## diamond (C), substitutional chlorine dopant, charge +1, spin 1, about C2v symmetry, nucleus: C with 4 C at 1.48 to 1.56 Å, 1.48 Å from the atom with the most spin, mean of 2 alike
r2SCAN on HSE06 geometries results
atomic spin population (Voronoi partitioning): -0.007 electrons